formula  system  theory  remark  electron barrier Φ_e at the interface with negative bound polarization charge [eV]  Φ_n (P pointing toward the interface) [eV]  depth of the valence-band maximum below the electrode Fermi level (P away from the interface) [eV]  depth of the valence-band maximum below the electrode Fermi level (P toward the interface) [eV]
tetragonal BaTiO3(001) thin film (space group P4mm) with platinum (001) top and bottom electrodes shorted together  16 cation planes thick, ending in TiO2 below and BaO above, fcc Pt strained to fit the film, abrupt single-domain model, polarized toward the top interface, reached by spontaneous reversal from the opposite polarity  PBEsol on r²SCAN+rVV10 geometries  the same calculation in HSE06 missed its lab check; a band edge may be pinned at the Fermi level  0.29  0.87  1.55  0.97